DFT results

Compound & Case & Functional & Remark & ΔE_ads, reactive, from the gas phase (exothermic < 0) [eV] \\
\hline
AlHMe2 adsorbed on fluorinated monoclinic HfO2(-111), with 18.3 F per nm² & coverage 0.76 per nm², reacted: split into AlCH3 (on F) and CH4 (unbound), 1 Al-H and 1 Al-C bonds opened and 1 C-H bond formed & rev-vdW-DF2//r2SCAN+rVV10 & not checked against measurements; counts from the monomer, though the vapour can be largely dimers; the surface is metastable, as it has a lower form; other products may be lower & -1.83 \\
acetylacetone (enol) adsorbed on Si(100)-(2×1), with one NH2 and one H on each dimer, and every NH2 on the same side of the row & coverage 0.85 per nm², reacted: 1 of its O on 1 Si, 1 of its C on 1 Si, inserted into a surface bond, and in the surface 1 Si-Si bond opened & rev-vdW-DF2//r2SCAN+rVV10 & not checked against measurements; other products may be lower & -0.94 \\
GaMe adsorbed on α-cristobalite SiO2(101) with 4.9 single silanols per nm² & coverage 0.61 per nm², reacted: split into GaOH (with OH from the surface, unbound) and CH3 (on Si), 1 Ga-C bond opened & HSE06-D3//r2SCAN+rVV10 & the same calculation in r2SCAN+rVV10 missed its lab check; other products may be lower & -1.17 \\
SiBr4 adsorbate on non-crystalline Al2O3 with an areal density of 7.2 OH groups per nm² & coverage 0.90 per nm², reacted: split into SiOHBr3 (with OH from the surface, unbound) and Br (on Al), 1 Br-Si bond opened & rev-vdW-DF2//r2SCAN+rVV10 & not checked against measurements; one small patch, and a learned potential made the glass; the surface is metastable, as it has a lower form; other products may be lower & -1.47 \\
HF(ads) on bare β-phase Ga2O3(010) & coverage 0.73 per nm², reacted: split into F (on Ga) and H (on O), 1 F-H bond opened & rev-vdW-DF2//r2SCAN+rVV10 & not checked against measurements; the surface is metastable, as it has a lower form & -2.24 \\
GaCl3/(2×2)-O/Ru(0001) with a quarter monolayer of hcp-site O & coverage 0.99 per nm², reacted: split into GaCl (on Ru) and 2 × Cl (on Ru), 2 Ga-Cl bonds opened & r2SCAN+rVV10 & not checked against measurements; counts from the monomer, though the vapour can be largely dimers; other products may be lower & -2.76 \\